Q: What does PBEsol+D3(BJ) give for MgGaN in P4/nmm (remark: doubtful: it includes the strain energy of another functional's geometry)?
A: The formation energy is -0.59 eV per atom.

Task: estimate the PBE+D3(BJ) result for hexagonal gallium telluride.
Answer: formation energy -0.31 eV per atom
Experiment gives GaTe (C2/m) a formation enthalpy of -78 kJ/mol, or -0.40421 eV/atom (298 K, calorimetry).

Task: estimate the PET-OMAD-S (machine-learned potential) result for ordered ReSi$_{0.5}$Ge$_{0.5}$ in P2$_1$.
Answer: formation energy -0.14 eV per atom

Task: estimate the PBE result for ordered MgSn$_{0.5}$Ge$_{0.5}$N$_2$ in Pc (remark: doubtful: it includes the strain energy of another functional's geometry).
Answer: formation energy -0.35 eV per atom

Q: What does PBEsol give for CoNi$_2$ in C2/m?
A: The formation energy is 0.00 eV per atom.

Task: estimate the PET-OMAD-S (machine-learned potential) result for NbC in P63/mmc.
Answer: formation energy -0.55 eV per atom
Experiment gives NbC (Fm-3m) a formation enthalpy of -33.4 kcal/mol (298 K).

Task: estimate the SevenNet-0+D3(BJ) (machine-learned potential) result for aluminum tantalate (AlTaO$_4$) in Pbcn.
Answer: formation energy -3.01 eV per atom

Q: What does PW91 give for Li$_2$SnN$_2$ in P$\bar{3}$m1?
A: The formation energy is -0.40 eV per atom.

Q: What does PBEsol give for BeHg$_3$Zn$_2$S$_6$ in Cm?
A: The formation energy is -0.46 eV per atom.

Task: estimate the MACE-MPA-0 (machine-learned potential) result for Fe$_2$CoPt$_2$Mn$_3$ in C2/m.
Answer: formation energy -0.04 eV per atom

Q: What does MACE-MPA-0 (machine-learned potential) give for ordered Cd$_{0.5}$Hg$_{0.5}$Te in Cm?
A: The formation energy is -0.34 eV per atom.

Task: estimate the r2SCAN result for CsRb$_3$Na$_2$O$_6$ in Pmm2.
Answer: formation energy -1.11 eV per atom